Computed values

Formula; Functional; Remark; Result; measured
In0.0625Ga0.9375Sb/In0.3125Al0.6875As0.4375Sb0.5625 on GaSb(001); HSE06+SOC; -; "conduction band lineup (second layer measured from the first layer) 0.276 eV; valence band lineup (first layer measured from the second layer) 0.502 eV; calculated band gap of the first layer 0.499 eV; calculated band gap of the second layer 1.277 eV"; -
Ti5Si3 on top of Si (110), with segregated Sb; DFT-r2SCAN; -; areal energy density of the interface 0.68 J m⁻²; -
TiSe2/PdSe2 monolayer junction; r2SCAN+rVV10; -; "unrelaxed W_sep 0.271 J m⁻²; interface distance d 3.172 Å; work function Φ of the contact 5.528 eV; vacuum level shift on adding the 2D layer -0.186 eV"; -
P21/c La2SiO5 (010)/Fm-3m Rh (111) interface; r2SCAN+rVV10; "an idealized interface; this method failed its lab check"; "high-frequency (clamped-ion) inverse interface capacitance 0.5 m²/F; ΔEOT (frozen ions) 0.2 Å"; -
Ni on top of ZnO (10-10); r2SCAN with HSE06 band edges; this method failed its lab check; "n-type Schottky barrier height 0.21 eV; p-type Schottky barrier height 2.29 eV"; Ni on ZnO: Schottky barrier for electrons 0.613 eV (MBE film on sapphire, I-V)
P63mc InN (10-10)/P-3m1 La2O3 (0001) interface; r2SCAN+rVV10; -; "work of separation (WoS) 1.44 J m⁻²; shortest interatomic distance across the interface 2.14 Å; interface dipole (ID) 0.92 eV"; -
Cmcm KCuO2 (010)/I-42d CuInSe2 (110) interface; r2SCAN+rVV10; -; "work of separation (WoS) 0.16 J m⁻²; shortest interatomic distance across the interface 3.31 Å; interface dipole (ID) -1.07 eV"; -
Pt on top of AlGaN2 (000-1); DFT-r2SCAN; -; areal energy density of the interface 0.42 J m⁻²; -